Calculated properties

Experimentally, InP (F-43m) has a band gap of 1.3 eV (p-type).
Task: estimate the RPBE+D3(BJ) result for the (110) facet of zinc-blende InP (thickness t = 12.6 Å).
Answer: theoretical band gap 1.09 eV